First-principles data

* a free-standing (011) film of 5 cation layers cut from polar orthorhombic (Pca21) HfO2, polar axis c, bare: HSE06 on r2SCAN+rVV10 geometries (remark: not checked against measurements; includes the effect of the field from its faces' net charge) surface excess energy per unit area relative to the parent crystal, averaged over both sides 1.739 J/m^2, E_rel (reference: bulk monoclinic P21/c) 878.9 meV per cation
* polar o-phase (Pca21) Hf₀.₅Zr₀.₅O₂ (111) film with 5 layers of metal ions and vacuum on both sides, [001] polar axis, Hf and Zr on alternating atomic planes, H₂O adsorbed on both surfaces at 5 per 45 Å² each: r2SCAN+rVV10 (remark: not checked against measurements; includes the effect of the field from its faces' net charge) slab energy in excess of the bulk crystal and free H₂O at 0 K, divided by the total area of both surfaces -0.437 J/m^2, relative energy (references: bulk monoclinic P21/c and free H₂O, 0 K) -85.0 meV per cation
* polar o-phase (Pca21) ZrO₂ (001) film with 6 layers of metal ions and vacuum on both sides, 1×2 slab, polar c axis, 1 added F⁻ at the positive face and as many F on O sites at the negative face per 53 Å² cell: PBEsol on r2SCAN+rVV10 geometries (remark: not checked against measurements; includes the effect of the field from its faces' net charge) surface excess energy per unit area, averaged over the top and bottom surfaces and referenced to the crystal and free HF and H₂O at 0 K 1.266 J/m^2, E − E_ref (ref.: bulk monoclinic P21/c with isolated HF and H₂O at 0 K) 403.9 meV per cation